Simulation summary

Within DFT (r2SCAN), ZrCo3Ge3 (space group C2/m) is found to have a magnetic moment of 0.0 μB/atom.
Within DFT (r2SCAN), HfMo2O5 (space group C2/c) is found to have a magnetic moment of 0.0 μB/atom.
Within r²SCAN+rVV10, Rb8PbGe3S12 (space group Cm) is found to have a magnetic moment of 0.0 μB/atom.
AuRuF7 (space group P21/c) was studied in r²SCAN+rVV10, where its magnetic moment equals 0.0 μB/atom.
Na4CrF6 (space group P4/mmm) was studied in r²SCANh, where its magnetic moment equals 0.0 μB/atom.
Within r²SCAN+rVV10, Ba2Al2Se5 (space group Pbca) is found to have a magnetic moment of 0.0 μB/atom.
Li3IrO3 (space group P42/mnm) was studied in DFT (r2SCAN), where its magnetic moment equals 0.0 μB/atom.
Within DFT (r2SCAN), Ni2CuC2 (space group P-3m1) (remark: the magnetic order is undecided) is found to have a magnetic moment of 0.0 μB/atom.
Within hybrid DFT (HSE06), RbTlI2Br2 (space group Pnna) is found to have a magnetic moment of 0.0 μB/atom.
PdO2 (space group Pbcn) was studied in r²SCAN+U, where its magnetic moment equals 0.0 μB/atom.
K3V2O6 (space group Cmmm) was studied in hybrid DFT (HSE06), where its magnetic moment equals 0.0 μB/atom.
Within DFT (r2SCAN), Mn5Ir2Ga (space group P-4m2) is found to have a magnetic moment of 0.5 μB/atom.